{"compound": "antipolar o-HfO2 (001) film (Pbca, freestanding, 6 cation layers thick)", "system": "10.0 × 5.2 × 5.0 Å cell setting, adsorbate-free, 2 Hf-site La dopant(s) and 1 vacant O site(s) per 52 Å² cell, dopants at mid-thickness", "method": "r2SCAN+rVV10", "remark": "not checked against measurements", "mean effective coordination number of La": 5.15, "mean bond length of La [Å]": 2.337, "mean Bader charge of La [e]": 2.12, "shortest distance from La to La [Å]": 3.53, "shortest distance from La to O vacancy [Å]": 2.20, "mean change in the bond vectors far from the dopants [Å]": 0.06}
{"compound": "isolated slab of 6 cation layers cleaved from bulk rutile TiO2 (P42/mnm) along the (110) plane", "system": "p(2×1), clean surfaces, 1 substitutional La at Ti sites with 1 F at O sites per 38 Å² cell, dopants in the second cation layer from the surface", "method": "r2SCAN+rVV10", "remark": "not checked against measurements", "mean effective coordination number of La": 6.0, "mean bond length of La [Å]": 2.380, "mean Bader charge of La [e]": 2.17, "mean number of cations bound to F": 2, "mean bond length of F [Å]": 2.100, "mean Bader charge of F [e]": -0.78}